Computed values

When Fe2Co3Ni3 [P4mm, no. 99] (+4.5% (110) biaxial strain, out-of-plane dimension fixed) is calculated with MACE-MPA-0 (machine-learned potential), the elastic strain energy is 53.66 meV per atom and the average in-plane stress (tensile positive) is 15.44 GPa. We ran GFN1-xTB (tight binding) on ordered Sn0.25Ge0.125Si0.625 [R3m, no. 160] (+2% equibiaxial strain in (100)) and found that its elastic strain energy is 7.438 meV per atom and its average in-plane stress (tensile positive) is 2.412 GPa. When ordered Hf0.25Zr0.25Ti0.5O2 [C2/m, no. 12] (-0.5% equibiaxial strain in (100)) is calculated with SevenNet-0+D3(BJ) (machine-learned potential), the elastic strain energy is 0.460 meV per atom and the average in-plane stress (tensile positive) is -1.260 GPa. We ran non-SCC DFTB (tight binding) on silica [Cc, no. 9] (+1.2% shear deformation between [100] and [010]) and found that its elastic strain energy is 0.051 meV per atom and its σ_shear is 0.096 GPa. When zinc-blende aluminum phosphide (+0.8% equibiaxial strain in (111)) is calculated with GFN1-xTB (tight binding), the elastic strain energy is 1.197 meV per atom and the average in-plane stress (tensile positive) is 1.094 GPa. We ran MACE-MPA-0 (machine-learned potential) on 39R-silicon carbide (+3% (11-20) biaxial strain, out-of-plane dimension fixed) and found that its elastic strain energy is 31.30 meV per atom and its average in-plane stress (tensile positive) is 14.92 GPa. When Pb3Se2Te [Immm, no. 71] (-0.8% strain applied along the [010] axis) is calculated with PET-OMat-S (machine-learned potential), the elastic strain energy is 0.645 meV per atom and the uniaxial stress σ (positive in tension) is -0.816 GPa. We ran rigid-ion Morse (force field) on SrCaTi2O6 [Cmmm] (+1% biaxial strain in the (001) plane) and found that its elastic strain energy is 1.801 meV per atom and its average in-plane stress (tensile positive) is 2.469 GPa. When wurtzite aluminum antimonide (-0.75% equibiaxial strain in (10-10)) is calculated with PET-MAD-S 1.6+D3(BJ) (machine-learned potential), the elastic strain energy is 1.017 meV per atom and the average in-plane stress (tensile positive) is -0.776 GPa. When Ga5AlP6 [Cm] (-2% biaxial strain in the (001) plane) is calculated with GFN1-xTB (tight binding), the elastic strain energy is 8.828 meV per atom and the average in-plane stress (tensile positive) is -3.269 GPa. We ran rigid-ion Morse (force field) on MgNiFe4O8 [R3m, no. 160] (-2.4% equibiaxial strain in (0001)) (remark: not the ground state) and found that its elastic strain energy is 12.80 meV per atom and its average in-plane stress (tensile positive) is -8.679 GPa. When Na4TiP2O9 [Cmme, no. 67] (+1% strain applied along the [001] axis) is calculated with PET-OMAD-S (machine-learned potential), the elastic strain energy is 0.295 meV per atom and the uniaxial stress σ (positive in tension) is 0.747 GPa.